Calculated properties

| compound | space group | system | functional | remark | result |
|---|---|---|---|---|---|
| trigonal cesium hexachlorostannate (Cs2SnCl6) | #164 | neutral cesium self-interstitial (Cs_{i}), 27-atom supercell, referenced to the pure elements | DFT-PBEsol | - | E_form -0.75 eV |
| monoclinic KFeSe2 | #15 | titanium on the iron site (TiFe), 1 of 8 replaced | PET-OMat-S (machine-learned potential) | - | substitution energy -2.61 eV |
| CuAl4 | R-3m | - | r²SCAN+D3(BJ) | - | calculated band gap 0.00 eV |
| alpha-copper pyroarsenate | - | neutral vacancy on the oxygen sublattice (VO) (site 3 of 4), 44-site supercell | hybrid DFT (HSE06) | not the ground state; doubtful: two programs disagree under PBEsol | total spin magnetic moment of the cell 8 μ_B |